{"compound": "Rb2WClI2Br3", "space_group": "#42", "method": "optB88-vdW", "remark": "doubtful: it includes the strain energy of another functional's geometry", "Rb2WClBr5–Rb2WClI5 mixing energy (I4mm endmembers as reference) [meV/atom]": 5.523}